Calculated properties

At the MACE-MPA-0 (machine-learned potential) level, Cl6 Cs1 In1 V1 (P312) (remark: not the ground state) shows a bulk modulus K of 14 GPa. At the HSE06 hybrid DFT level, Al1 Hf1 Zr1 (P6$_3$/mmc) shows a bulk modulus K of 113 GPa. At the HSE06 hybrid DFT level, ordered In$_{0.5}$Ga$_{0.5}$P$_{0.5}$As$_{0.5}$ (P222$_1$) shows a bulk modulus K of 64 GPa. According to rVV10, Nb2 S6 V1 (P$\bar{3}$1m) has a bulk modulus K of 44 GPa.